First-principles data

compound; space group; functional; bulk modulus K [GPa]
Ni6CuAgAl4; I4/mmm, #139; DFT (PBEsol); 173
In2BP2As; Cm; r2SCAN meta-GGA; 80
AgPb2As3; Cc, #9; PET-OMat-S (machine-learned potential); 41
Hf2RuAl3; P63/mmc, #194; HSE06 hybrid DFT; 155